Computed values

Q: What does harmonic transition-state theory on optB88-vdW//rev-vdW-DF2 give for Mo(CH2CHCH2)4* dissociation into Mo(CH2CHCH2)3* and CH2CHCH2* on Mo(110) (remark: the same calculation in rev-vdW-DF2 missed its lab check on barriers)?
A: The base-10 logarithm of the forward reaction rate constant in s⁻¹ at 200 °C is 6.5, the base-10 logarithm of the forward reaction rate constant in s⁻¹ at 300 °C is 7.6, the base-10 logarithm of the forward reaction rate constant in s⁻¹ at 400 °C is 8.4, the log10 of the backward rate constant in site⁻¹ s⁻¹ at 300 °C and unit coverages is -28.5 and the log10 of the reaction probability per gas-surface collision at 300 °C is 0.0.

Q: What does harmonic transition-state theory on RPBE//rev-vdW-DF2 give for the bond-breaking step RuO4* → RuO3* + O* on hydrogen-precovered ruthenium (0001), 11.8 H nm⁻² (1.02 nm² cell) (remark: it may split as it lands; may be too fast, as any rise to the separated fragments isn't counted)?
A: The base-10 logarithm of the forward reaction rate constant in s⁻¹ at 200 °C is 9.1, the base-10 logarithm of the forward reaction rate constant in s⁻¹ at 300 °C is 9.6 and the base-10 logarithm of the forward reaction rate constant in s⁻¹ at 400 °C is 10.1.